crystal & space group & case & theory & result \\
\hline
T2-MgAl$_2$C$_2$ & - & - & r²SCAN & largest principal effective mass of holes 1.74 m_0; splitting between the top two valence bands at the VBM 0.46 eV; minimum energy separation to the next conduction band for states near the CBM 2.03 eV; minimum energy spacing between the highest and second-highest valence bands near the band edge 0.17 eV; energy separation between the CBM and the opposite-spin conduction band edge 0.00 eV; absolute VBM offset between spin channels 0.00 eV \\
Sn4Se3I2 & P-3m1 & - & r2SCAN+rVV10 & electron density-of-states effective mass 0.32 m_0; electron effective mass in the lightest direction 0.29 m_0; m*$_e$ along the heaviest axis 0.42 m_0; interband spacing to the next-higher band at the electron band edge 0.84 eV; hole density-of-states effective mass 0.12 m_0; lowest hole effective mass in any crystal direction 0.10 m_0 \\
HfPtGe & Pnma & - & r²SCAN & magnetic moment 0.00 μ_B/atom \\
K$_2$BrCl$_5$ & R$\bar{3}$m & - & r2SCAN+rVV10 & calculated min. direct gap 2.65 eV \\
Lu3ScBi4 & Pm-3m & - & r²SCAN & magnetic moment 0.00 μ_B/atom \\
Ti2Ir2ZnSn2 & P-4m2 & - & r²SCAN & magnetic moment 0.00 μ_B/atom \\
Hf$_2$N$_2$S & P$\bar{3}$m1 & - & r²SCAN & formation energy from the elements -1.98 eV per atom \\
Sc$_2$Ti$_2$O$_7$ & C2/m & - & r²SCAN & highest Γ-point phonon frequency without LO–TO splitting 886 1/cm; phonon frequency ω of the strongest Raman-active mode with 120 < ω < 400 cm⁻¹ 333 1/cm; dS/dΩ of the strongest Raman line within 120–400 cm⁻¹ 171.2 10⁻⁹ per cm and steradian; total Raman efficiency S$_{tot}$ in the 120–400 cm⁻¹ window without LO lines 574.5 10⁻⁹ per cm and steradian; peak area of the strongest Raman mode in the 120–400 cm⁻¹ region normalized to the area of the entire spectrum 16 % \\
SnGeO$_3$ & P$\bar{3}$1m & - & HSE06 & calculated VBM–CBM gap 4.35 eV \\
BeMnF$_4$ & I$\bar{4}$2m & - & r2SCAN+U & mass density 3.72 g/cm^3; formation energy with respect to competing phases 60 meV/atom \\
ThPoO$_4$ & P4/mmm & - & r²SCAN & calculated VBM–CBM gap 1.40 eV \\
ScSb & P63/mmc & - & PBEsol & lowest principal resistivity ρ$_{min}$ at room temperature (phonon scattering only) 16.22 uOhm cm; ratio of the largest to the smallest principal resistivity 1.50; phonon contribution to the electrical resistivity at 77 K (Ziman formula) 2.42 uOhm cm; relative temperature coefficient of the electron-phonon resistivity, d(ln ρ)/dT, at room temperature 0.37 % per K; Drude relaxation time at room temperature 35.4 fs; PBEsol plasma energy 2.75 eV \\
BiSI & P3m1 & - & r²SCAN & average electron effective mass 1.28 m_0 \\
Th7In9 & I4/mmm & - & PBE & mass density 9.70 g/cm^3; formation energy with respect to competing phases 45 meV/atom; atomisation energy per atom 4.33 eV per atom; DOS at E$_F$ 1.04 per eV per atom \\
A15 Nb$_3$Ir & - & - & LDA & formation energy from the elements -0.42 eV per atom \\
ZnNi(CN)$_4$ & I$\bar{4}$m2 & share: 36 & PBE0 with 36% exact exchange & band gap calculated using PBE0 with 36% Hartree–Fock exchange 6.38 eV \\
Na$_3$Bi$_4$Sb & P4/mmm & - & r2SCAN+rVV10 & volume 29.0 Å³/atom \\
TiRuRhIn & F$\bar{4}$3m & - & PBEsol & mass density 10.07 g/cm^3; DOS at E$_F$ 0.12 per eV per atom \\
Pd3HgCd2 & P4/mmm & wavelength: 800, thickness: 10 & PBEsol & chroma C* 4; α$_{sol}$ (flat surface) 35 %; luminous transmittance T$_{lum}$ at a film thickness of 10 nm 34 %; width of the energy window where the principal components of Re ε differ in sign 0.00 eV \\
BaHgO$_2$ & P6$_3$22 & - & r²SCAN & magnetic moment 0.00 μ_B/atom \\
KHg2-type SrAl$_2$ & - & - & PBEsol & ratio of the largest to the smallest principal resistivity 2.35; lowest principal resistivity ρ$_{min}$ at room temperature (phonon scattering only) 19.18 uOhm cm; 300 K nanowire resistivity for a square cross section 8 nm on a side 43.8 uOhm cm; Drude relaxation time at room temperature 23.7 fs; PBEsol plasma energy 2.71 eV; phonon contribution to the electrical resistivity at 77 K (Ziman formula) 3.76 uOhm cm \\
NaZnSb & P4/nmm & - & r²SCAN & mass density 4.81 g/cm^3; formation energy with respect to competing phases 8 meV/atom; atomisation energy per atom 2.10 eV per atom; DOS at E$_F$ 0.09 per eV per atom \\
Rb$_2$SnAs$_2$ & Ibam & - & r2SCAN+rVV10 & calculated Kane parameter E$_p$ for the transition across the lowest direct bandgap 0.00 eV \\
NaBeN & P4/nmm & - & r2SCAN+rVV10 & volume 9.2 Å³/atom \\